Calculated properties

crystal & space group & functional & net spin moment [Bohr magnetons per atom] \\
\hline
EuSi6ON8 & Imm2 & r2SCAN & 0.44 \\
Ba$_2$Cu$_2$Te$_5$U & C2/m, no. 12 & r2SCAN+rVV10 & 0.00 \\
C$_2$H$_5$FeN$_2$O$_3$S & C2/c, no. 15 & r2SCAN+rVV10 & 0.00 \\
CoLaRu & Imma, no. 74 & r2SCAN & 0.66 \\
La2In & Pnma & r2SCAN & 0.29 \\
KO$_5$RuSr$_2$ & Immm, no. 71 & r2SCAN & 0.00 \\
Al$_5$Cr$_2$Ti & I4/mmm, no. 139 & r2SCAN & 0.00 \\
Ba$_2$GeNZn & P2$_1$/m, no. 11 & r2SCAN+rVV10 & 0.08 \\
F$_6$NaPuTl$_2$ & C2/m, no. 12 & r2SCAN & 0.50 \\
CoTi$_2$ & Fd$\bar{3}$m, no. 227 & r2SCAN & 0.00 \\
Fe2Cr(PO4)3 & R-3c & r2SCAN+U & 0.00 \\
Pd$_9$Pt$_2$Zn & P4/mmm, no. 123 & r2SCAN & 0.24 \\
CsNaNbF6 & P-31c & r2SCAN & 0.11 \\
C$_4$CoKO$_4$ & C2/c, no. 15 & r2SCAN & 0.00 \\
Al$_5$AuTi$_6$ & P2/m, no. 10 & r2SCAN & 0.00 \\
U(PO4)F2 & Pmmn & r2SCAN+rVV10 & 0.00 \\
Ag$_2$GdYb & Fm$\bar{3}$m, no. 225 & r2SCAN & 0.00 \\
Mg$_3$Ni$_3$O$_8$Pt & R$\bar{3}$m, no. 166 & r2SCAN+U & 0.00 \\
tephroite (manganese orthosilicate) & - & r2SCAN+U & 0.00 \\
MgSc$_6$Y & P$\bar{6}$m2, no. 187 & r2SCAN & 0.66 \\
AgMn$_2$Se$_6$Tl$_3$ & C2/m, no. 12 & r2SCAN & 0.55 \\
MgMn$_2$O$_{12}$Sb$_4$ & P1, no. 1 & r2SCAN+U & 0.00 \\
Ce3Zn22 & I41/amd & r2SCAN & 0.00 \\
CoPt2Zn & I4/mmm & r2SCAN & 0.59 \\
Au$_2$Li$_2$PuSb$_2$ & R$\bar{3}$m, no. 166 & r2SCAN & 0.00 \\
Cl$_4$InV & C2/c, no. 15 & r2SCAN+U+rVV10 & 0.33 \\
Cr$_2$Ni$_9$Zn & P4/mmm, no. 123 & r2SCAN & 0.22 \\
EuBe2P2 & P-3m1, no. 164 & r2SCAN & 1.40 \\
Cl$_2$Fe$_2$O$_3$Te & P2$_1$/m, no. 11 & r2SCAN+U+rVV10 & 0.00 \\
KCr2TiO8 & C2/m & r2SCAN+U & 0.08 \\
Ga$_4$Mg$_2$Ni$_3$ & Fmmm, no. 69 & r2SCAN & 0.02 \\
MgMn4O4F6 & P1 & r2SCAN+U & 0.00 \\